{"compound": "monoclinic HfO2", "space_group": "P21/c, no. 14", "system": "defect pair of barium at the hafnium position and the hydrogen interstitial, charge -3, C1 symmetry, local vibrational mode: the 3rd highest of 3", "method": "r²SCAN", "remark": "may depend on the cell's size and k-points", "share of the mode's kinetic energy (on the defect's H)": 0.80, "share of the mode's kinetic energy (on an O 2.28 Å from the defect's H)": 0.09, "share of the mode's kinetic energy (on an O 2.23 Å from the defect's H)": 0.04}